First-principles data

Compound & System & Method & Shortest bond length from Hg to the ligand's amine N [Å] & Longest Hg–N(amine) distance of the ligand [Å] & Hg–OH distance [Å] & Hg–OH2 bond length [Å] \\
\hline
[Hg(C$_2$H$_8$N$_2$)(OH)(H$_2$O)]+ (solvent: water) & distorted seesaw, singlet, ligand bound by 2 amine N; ligand, in any protonation state: ethylenediamine & B3LYP-D4/C-PCM with no outer waters & 2.165 & 2.531 & 2.040 & 2.769 \\